Compound  Symmetry  Case  Method  Remark  Surface energy σ [J m-2]
TiCoCuAl  P4mm  (110) surface, 6.0 Å film  SevenNet-0 (machine-learned potential)  -  1.47
WMo2(0 0 1) slab  Fmmm, #69  6.7 Å thick layer  rev-vdW-DF2  -  3.19
CrMoCN(11-20) slab  P3m1, #156  5.6 Å thick layer  vdW-DF-cx  doubtful: it includes the strain energy of another functional's geometry  2.96
HfTiSi2(0 1 0) slab  P21/m, #11  3.7 Å thick layer  DFT-LDA  doubtful: it includes the strain energy of another functional's geometry  2.27